GGA-PBEsol run on YFe2Si3 in P-3m1 finished: formation energy per atom = -0.69 eV/atom
r²SCAN run on Sr₇EuMg₈O₁₆ in Pm, no. 6 finished: formation energy per atom = -2.88 eV/atom
r2SCAN+U run on Ni7Ga2O10 in P21/m finished: formation energy per atom = -1.47 eV/atom
r²SCAN run on La₅Ge₃ in P6₃/mcm, no. 193 finished: formation energy per atom = -0.81 eV/atom
r²SCAN run on Y₂AgSi₃ in P6/mmm, no. 191 finished: formation energy per atom = -0.66 eV/atom
PBE0 run on ZrMo4C4 in C2/m finished: formation energy per atom = -0.20 eV/atom
r²SCAN run on Li4MgZn3N4 in P-43m finished: formation energy per atom = -0.48 eV/atom
r2SCAN+rVV10 run on GdHg₇Zn₈PSe₈S₇ in Cm, no. 8 finished: formation energy per atom = -0.62 eV/atom
r²SCAN run on BiCu₆O₈ in Fm3̄m, no. 225 finished: formation energy per atom = -0.78 eV/atom
r²SCAN run on BaPaTaO₆ in P312, no. 149 finished: formation energy per atom = -3.48 eV/atom
r²SCAN run on ordered Zr₀.₅Ti₀.₅SnO₃ in R3, no. 146 finished: formation energy per atom = -2.60 eV/atom
r²SCAN run on Cu2GaAlTe4 in Pmn21 finished: formation energy per atom = -0.37 eV/atom
r²SCAN run on antifluorite lithium oxide finished: formation energy per atom = -1.98 eV/atom; vs experiment: formation enthalpy = -594 kJ/mol, or -2.05 eV/atom (298 K)
HSE run on Cd₂ZnSe₃ in Cc, no. 9 finished: formation energy per atom = -0.79 eV/atom
r²SCAN run on Y3Si2As in Pmmn finished: formation energy per atom = -1.18 eV/atom
r²SCAN run on Co9S4 in I4/m finished: formation energy per atom = -0.15 eV/atom